Task: estimate the PBEsol ΔSCF on r2SCAN geometries result for a complex of lanthanum incorporated on the aluminum sublattice and zinc incorporated on the aluminum sublattice in alpha-Al$_2$O$_3$ (R$\bar{3}$c) (charge -1, atom: Al with 6 O at 1.84 to 1.98 Å, 2.8 Å from the defect) (remark: such values missed their lab check, which had only other elements).
Answer: core-level Al 2p binding-energy shift (relative to the perfect crystal) -0.64 eV

Q: What does HSE06 ΔSCF give for an Al atom (bonded to 1 H at 1.77 Å and 4 O at 1.81 to 1.87 Å; bonded to the added H; 5.3 Å into the amorphous Al2O3 from the other interface) at interstitial H (charge -1; 4.7 Å into the amorphous Al2O3 from the interface) in a stack of amorphous HfO2 on amorphous Al2O3 (remark: atoms' shifts narrowly missed their lab check; one small model of the interface; the frozen core made Al's shifts 12% off in test molecules)?
A: The core-level Al 2p binding-energy shift (relative to the mean line inside the amorphous Al2O3 without the defect) is -0.48 eV.

Q: What does r2SCAN ΔSCF on HSE06 geometries give for an Al atom (bonded to 4 O at 1.70 to 1.94 Å; 3.1 Å from the defect's centre; 0.3 Å into the amorphous InGaZn4O7 from the interface) at an O vacancy (charge +2; 1.0 Å into the amorphous InGaZn4O7 from the interface) in a stack of all-amorphous Al$_2$O$_3$-on-InGaZn$_4$O$_7$ stack (remark: atoms' shifts narrowly missed their lab check; one small model of the interface; includes a wider rearrangement of the stack; the frozen core made Al's shifts 12% off in test molecules; includes this model's interface dipole)?
A: The core-level Al 2p binding-energy shift (relative to the mean line inside the amorphous Al2O3 without the defect) is 0.20 eV.

Q: What does HSE06 ΔSCF give for an Al atom (bonded to 3 O at 1.86 to 1.89 Å and 1 Zr at 3.15 Å; 1.7 Å from the defect's centre; 1.6 Å into the amorphous Al2O3 from the interface) at an O vacancy (charge 0; 0.1 Å into the amorphous Al2O3 from the interface) in a stack of amorphous ZrO2 on amorphous Al2O3 (remark: atoms' shifts narrowly missed their lab check; one small model of the interface; the frozen core made Al's shifts 12% off in test molecules)?
A: The core-level Al 2p binding-energy shift (relative to the same atom without the defect) is -1.23 eV.

Q: What does r2SCAN ΔSCF on HSE06 geometries give for an Al atom (bonded to 4 O at 1.74 to 1.81 Å; 2.2 Å from the defect's centre; 0.2 Å into the amorphous InGa3Zn2O8 from the interface) at an O vacancy (charge +2; 0.2 Å into the amorphous InGa3Zn2O8 from the interface) in a stack of all-amorphous Al$_2$O$_3$-on-InGa$_3$Zn$_2$O$_8$ stack (remark: atoms' shifts narrowly missed their lab check; one small model of the interface; includes a wider rearrangement of the stack; the frozen core made Al's shifts 12% off in test molecules; includes this model's interface dipole)?
A: The core-level Al 2p binding-energy shift (relative to the mean line inside the amorphous Al2O3 without the defect) is 0.26 eV.

Task: estimate the r2SCAN ΔSCF on HSE06 geometries result for an Al atom (bonded to 4 O at 1.78 to 1.89 Å; 1.9 Å from the defect's centre; 2.9 Å into the amorphous Al2O3 from the interface) at an O vacancy (charge 0; 3.3 Å into the amorphous Al2O3 from the interface) in a stack of amorphous Al2O3 on amorphous In3GaZn2O8 (remark: atoms' shifts narrowly missed their lab check; one small model of the interface; the frozen core made Al's shifts 12% off in test molecules).
Answer: core-level Al 2p binding-energy shift (relative to the same atom without the defect) -0.62 eV

Task: estimate the PBEsol ΔSCF on r2SCAN geometries result for a complex of aluminum incorporated on the gallium sublattice and aluminum incorporated on the gallium sublattice in wurtzite GaN (charge 0, atom: Al with 4 N at 1.89 to 1.90 Å, part of the defect) (remark: such values missed their lab check, which had only other elements).
Answer: core-level Al 2p binding-energy shift (relative to Al on Ga's site at charge 0) 0.03 eV

Task: estimate the PBEsol ΔSCF on r2SCAN geometries result for a complex of aluminum on a lattice site and tin on a lattice site in cubic C (Fd$\bar{3}$m) (charge +1, atom: Al with 9 C at 1.80 to 2.11 Å and 1 Sn at 2.30 Å, part of the defect) (remark: such values missed their lab check, which had only other elements; one k-point can split like atoms by about 0.3 eV).
Answer: core-level Al 2p binding-energy shift (relative to Al on C's site at charge -1) 5.20 eV